Calculated properties

Within SCAN, Hf1 K2 O6 Po1 [No. 225] is found to have an average volume per atom of 13.7 Å3/atom.

Within DFT-HSE06, Cu1 Hf6 Se1 Te1 [No. 174] is found to have an E_form of -0.49 eV/atom.

Within DFT-r2SCAN, Hf1 O8 Ti3 [No. 3] is found to have an average volume per atom of 10.7 Å3/atom.

Within DFT-HSE06, Mg2 P2 Sr1 [No. 139] (same cell size and shape as BaMg₂P₂) is found to have a computed band gap of 1.38 eV.

Ag2Cu5 [I4/mmm] (started as I4/mmm) was studied in DFT-PBEsol, where its average volume per atom equals 12.9 Å3/atom.

Cd1 Pb3 Se4 [No. 123] (+2% biaxial strain parallel to (100)) was studied in GFN1-xTB (tight binding), where its strain energy per atom equals 7.576 meV/atom and its ⟨σ∥⟩ (tension positive) equals 2.266 GPa.

S5 Ti1 [No. 63] was studied in rev-vdW-DF2, where its average volume per atom equals 20.1 Å3/atom.

Pt6InAl [P4/mmm] was studied in DFT-PBEsol, where its E_form equals -0.54 eV/atom.

Within r2SCAN+D3(BJ), C₁₄H₈O₂ [No. 14] (at p = 0.5 GPa) (remark: doubtful) is found to have a hole conductivity effective mass (directional harmonic mean) of 4.829 m0.

C₅H₉NO₆S [No. 2] (uniaxial strain ε = +3% along [001]) was studied in HSE06+D3 (remark: doubtful), where its hole conductivity effective mass (directional harmonic mean) equals 8.540 m0.

Within DFT (LDA), hcp copper is found to have a DOS within ~0.2 eV of EF of 0.314 states/eV per atom, an average Fermi velocity of 9.775 10⁵ m/s, a shear modulus (VRH average) of 61.38 GPa, a Hill Young's modulus EH of 165.8 GPa, an energy relative to the face-centred cubic (fcc) structure of 9.26 meV/atom and a Hill-averaged Poisson ratio of 0.351. In experiments on Cu (Fm-3m), the shear modulus is 48.3 GPa (293 K, isotropic aggregate) and the Young's modulus is 117 GPa (bulk material). In experiments on Cu (fcc, Fm-3m), the Poisson's ratio is 0.33 (approximate).

Al1 Cu5 Zn2 [No. 139] was studied in DFT-r2SCAN, where its unit-cell edge length a equals 3.735 Å, its c-axis length equals 14.05 Å, its calculated density equals 8.054 g cm⁻³ and its average nearest-neighbor distance equals 2.555 Å.